First-principles data

Q: What does DFT (r2SCAN) give for Co4IrS8 (space group C2/m)?
A: The worst-axis ρ$_{0λ}$ is 286 ×10⁻¹⁶ Ω m².

Q: What does r2SCAN+rVV10 give for CoRuS2 (space group P-4m2)?
A: The worst-axis ρ$_{0λ}$ is 168 ×10⁻¹⁶ Ω m².

Task: estimate the DFT (r2SCAN) result for rhombohedral Zn$_{3}$Au$_{4}$Y (space group R$\bar{3}$m, no. 166).
Answer: worst-axis ρ$_{0λ}$ 16.8 ×10⁻¹⁶ Ω m²

Q: What does DFT (r2SCAN) give for monoclinic Ag$_{5}$Ir$_{2}$La$_{4}$ (space group P2/m, no. 10)?
A: The worst-axis ρ$_{0λ}$ is 43.2 ×10⁻¹⁶ Ω m².

Q: What does DFT (r2SCAN) give for orthorhombic Sn$_{4}$Ag$_{3}$Ca$_{2}$ (space group Fmmm, no. 69)?
A: The worst-axis ρ$_{0λ}$ is 21.2 ×10⁻¹⁶ Ω m².

Q: What does DFT (r2SCAN) give for TaNbMo2 (space group P4/mmm)?
A: The worst-axis ρ$_{0λ}$ is 6.87 ×10⁻¹⁶ Ω m².

Q: What does DFT (r2SCAN) give for monoclinic Pd$_{3}$NiTiHf$_{2}$As$_{4}$ (space group Pm, no. 6)?
A: The worst-axis ρ$_{0λ}$ is 381 ×10⁻¹⁶ Ω m².

Q: What does r2SCAN+rVV10 give for orthorhombic Bi$_{4}$Pd$_{4}$Ba$_{3}$ (space group Immm, no. 71)?
A: The worst-axis ρ$_{0λ}$ is 57.3 ×10⁻¹⁶ Ω m².

Task: estimate the DFT (r2SCAN) result for orthorhombic Au$_{3}$PdBa$_{2}$ (space group Pmm2, no. 25).
Answer: worst-axis ρ$_{0λ}$ 45.5 ×10⁻¹⁶ Ω m²

Task: estimate the DFT (r2SCAN) result for hexagonal Zr$_{5}$Y (space group P$\bar{6}$2m, no. 189).
Answer: worst-axis ρ$_{0λ}$ 26.7 ×10⁻¹⁶ Ω m²

Q: What does DFT (r2SCAN) give for tetragonal PdBi$_{2}$O$_{4}$ (space group I4cm, no. 108)?
A: The worst-axis ρ$_{0λ}$ is 76.1 ×10⁻¹⁶ Ω m².

Task: estimate the DFT (r2SCAN) result for tetragonal Zn$_{2}$RuMn (space group I4/mmm, no. 139).
Answer: worst-axis ρ$_{0λ}$ 12.7 ×10⁻¹⁶ Ω m² and degree of transport spin polarisation 53 %